crystal & space group & theory & calculated band gap [eV] \\
\hline
IrO6Sr2Zn & I4/m & HSE & 1.7 \\